In5AlP4As2 in P3m1 (+1.6% biaxial strain in the (0001) plane) was studied in PET-MAD-S 1.6 (machine-learned potential), where its energy difference ΔE with respect to the unstrained lattice equals 5.546 meV per atom and its average in-plane normal stress (+ tensile, − compressive) equals 2.116 GPa. Al2Ga2Sb3P in Cmm2 was studied in r2SCAN+rVV10, where its enthalpy of formation equals -0.26 eV atom⁻¹. LuTiNO2 in I212121 was studied in GGA-PBEsol, where its reciprocal of the direction-averaged inverse hole effective mass equals 0.831 m0. BeCu2SnTe4 in No. 82 was studied in r2SCAN+SOC (remark: doubtful: it includes the strain energy of another functional's geometry), where its enthalpy of formation equals -0.24 eV atom⁻¹. Within r2SCAN meta-GGA, BaAgZn2Ga in No. 44 (at 2 GPa) is found to have a mean atomic volume of 21.8 Å^3/atom. AgCuIn2S4 in No. 121 was studied in GGA-PBEsol, where its bulk modulus B equals 70 GPa. ZnInSn in No. 129 (in the unit cell of ZnInGa) was studied in r2SCAN meta-GGA, where its density of states within about 0.2 eV of the Fermi energy equals 0.377 states/eV per atom. Within r2SCAN meta-GGA, Ge7Si3 in R3m (+1.6% biaxial strain in the (11-20) plane) is found to have a calculated electronic band gap of 0.47 eV. Cd2SiTe4 in No. 121 was studied in DFT-LDA, where its enthalpy of formation equals -0.20 eV atom⁻¹. Within r2SCAN+D3(BJ), Al5P4Sb in No. 44 is found to have a calculated electronic band gap of 0.86 eV. Ga3B2NP4 in No. 160 was studied in HSE03 (remark: doubtful: the gap is so narrow that the bands may be inverted), where its reciprocal of the direction-averaged inverse hole effective mass equals 0.294 m0. SrCa4CdSe6 in No. 12 (-3.6% biaxial strain parallel to (010)) was studied in r2SCAN meta-GGA, where its frequency of the lowest Γ-point optical mode (negative values denote imaginary frequencies) equals 48.05 1/cm, its average high-frequency dielectric constant equals 5.579 and its orientationally averaged refractive index in the long-wavelength limit equals 2.362.